DFT results

TiW4 in R-3m, #166 / r2SCAN+SOC / volume 15.8 Å3/atom
BaGeS2 in Pm / DD-PBE0+SOC / theoretical band-gap energy 1.74 eV